First-principles data

the reaction Ti(NH2)CpCl* → TiCpCl* + NH2* on N/Ti-terminated TiN(100) was studied in rev-vdW-DF2, where its d_TS(Ti-N), breaking bond equals 3.04 Å, its ν‡ (magnitude of the imaginary frequency, fixed slab) equals 120 cm⁻¹, its net charge on the adsorbate at the saddle point (Bader partitioning) equals -0.47 e and its ZPE correction to E_a,fwd equals -0.02 eV.